Computed values

Formula; Space group; Case; Functional; Remark; Result; experiment
monoclinic Ca₂CuAuGa; Cm; -; DFT-LDA; -; average DOS within approximately ±0.4 eV of the Fermi level 0.514 states/eV per atom; -
rhombohedral KLaSeTe; R3m; -; DFT (PBEsol); -; calculated minimum direct energy gap 2.120 eV; -
CsCl-type MnPd; -; +2.4% biaxial strain in the (001) plane, other dimensions held; rev-vdW-DF2; not the ground state; "average DOS within approximately ±0.2 eV of the Fermi level 0.566 states/eV per atom; spin polarisation of the electronic states near the Fermi level -51.18 %; maximum site-projected spin moment 3.950 μB"; unstrained MnPd (CuAuI type, P4/mmm): ordered moment 4.4 μB (for Mn, 298 K, neutron diffraction)
tetragonal CsLiZnTe₂; I4̄m2; -; HLE17; -; average electron effective mass 0.26 mₑ; -
monoclinic Zn₆S₂Te₃Se; Cm; -; DFT (PBEsol); -; average electron effective mass 0.11 mₑ; -
trigonal MgCd₅S₃Se₃; P3m1; -; DFT (r2SCAN); -; E_f -0.92 eV atom⁻¹; -
ZrPt5Sb; P4/mmm; -; hybrid DFT (HSE06); -; E_f -0.89 eV atom⁻¹; -
tetragonal ZrNb₂Al; P4/mmm; -; WC; -; calculated band gap 0.00 eV; -
cubic Zn₂Si; Fm3̄m; +2% biaxial strain in the (001) plane, other dimensions held; DFT (PBEsol); -; "average DOS within approximately ±0.2 eV of the Fermi level 0.223 states/eV per atom; mean carrier speed at the Fermi energy 10.05 10⁵ m/s; strain-induced change in total energy 6.511 meV atom⁻¹; half-trace of the in-plane stress tensor (compression negative) 3.370 GPa"; -
orthorhombic ScAgAl; Amm2; -; DFT (PBEsol); -; average volume per atom 18.3 Å3/atom; -
cubic In₃PtSn₈; Pm3̄m; -; DFT (PBEsol); -; "elastic stiffness c11 76.72 GPa; elastic stiffness c12 41.87 GPa; elastic stiffness c44 -2.12 GPa"; -
tetragonal RuCoNiAl₃; P4mm; -2% biaxial strain in the (001) plane; DFT (r2SCAN); -; "strain-induced change in total energy 10.90 meV atom⁻¹; half-trace of the in-plane stress tensor (compression negative) -7.433 GPa"; -
MgZrNi4; F-43m; -; hybrid DFT (HSE06); -; calculated band gap 0.00 eV; -
monoclinic Mg₂Cd₂Zn₂Se₅S; C2; -; DFT (r2SCAN); -; "mean S–neighbor distance (4 nearest neighbors) 2.427 Å; mean Se–neighbor distance (4 nearest neighbors) 2.566 Å"; -
tetragonal Sc₃Zn₂Cd; P4/mmm; -; SevenNet-0 (machine-learned potential); -; "elastic stiffness c44 19.55 GPa; ν_VRH 0.405; longitudinal sound speed in the polycrystalline material 4.092 km/s; transverse wave speed c_T in a polycrystalline solid 1.635 km/s; Debye temperature from elastic constants 203.1 K"; -
tetragonal Zr₃AgZn₂; P4/mmm; -; DFT (PBEsol); -; "elastic stiffness c33 131.6 GPa; elastic stiffness c44 58.62 GPa; ν_VRH 0.384; longitudinal sound speed in the polycrystalline material 4.516 km/s; transverse wave speed c_T in a polycrystalline solid 1.963 km/s; Debye temperature from elastic constants 250.1 K"; -
SeICl; P1; -; r2SCAN+D3(BJ); -; calculated band gap 1.12 eV; -
Pb5S3Te2; I-4m2; -; hybrid DFT (HSE06); -; calculated minimum direct energy gap 0.920 eV; -
hexagonal HgInSe; P6̄m2; on the lattice of HgAlSe; DFT-LDA; -; average DOS within approximately ±0.2 eV of the Fermi level 0.282 states/eV per atom; -
tetragonal KNaCdSe₂; I4̄m2; -; hybrid DFT (HSE06); -; "calculated minimum direct energy gap 1.919 eV; directionally averaged hole effective mass (harmonic mean) 0.567 mₑ"; -
trigonal SnSiGe₂; P3m1; +4.5% uniaxial strain along [1-100]; DFT (PBEsol); "doubtful: differences from other cells or methods may come from unequal k-meshes, smearings or other settings; without LO-TO splitting"; highest-frequency Γ mode without LO–TO splitting 368 cm⁻¹; -
tetragonal Al₄PAs₂Sb; I4̄2m; +3% uniaxial strain along [100], other dimensions held; DD-RSH-CAM; -; calculated minimum direct energy gap 1.731 eV; -
ZnCdHg2Te4; P-42m; -; DFT (PBEsol); without LO-TO splitting; highest-frequency Γ mode without LO–TO splitting 166 cm⁻¹; -
Sn2TiS2Se4; P-3m1; +1.5% biaxial strain in the (0001) plane; TPSS; -; calculated minimum direct energy gap 0.332 eV; -